Simulation summary

According to PBE0-1/3, magnesium metavanadate (MgV$_2$O$_6$) [C2/m, No. 12] (uniaxially strained by -1.2% along [100]) (remark: doubtful: a label or description may not fit the structure that was computed) has a calculated bandgap energy of 5.75 eV.
According to LDA, rhombohedral Sb [R-3m] (+1.12% shear strain between [1-100] and [0001]) has a wavenumber of the lowest-lying optical phonon at the Brillouin zone centre (negative if imaginary) of 99.36 cm^-1.
According to PET-OMat-S (machine-learned potential), ZnPdPt [I4mm, No. 107] has a shear modulus (VRH average) of 57.20 GPa, an isotropic Young's modulus in the Voigt–Reuss–Hill (VRH) scheme of 154.3 GPa, an elastic tensor component C$_{11}$ of 249.4 GPa, an elastic tensor component C$_{12}$ of 109.1 GPa, an elastic tensor component C$_{13}$ of 152.0 GPa and an elastic tensor component C$_{33}$ of 201.7 GPa.
At the r2SCAN level, LuRb$_3$Cl$_6$ [R$\bar{3}$, No. 148] (remark: without LO-TO splitting) shows a highest-frequency Γ mode without LO–TO splitting of 273 cm^-1.